Pd(001) on GaPO4(01−12) (berlinite structure) | r2SCAN+rVV10 | interface spacing 1.82 Å
Pb(111) on TiC(110) (rock salt structure) | r2SCAN+rVV10 | interface spacing 2.05 Å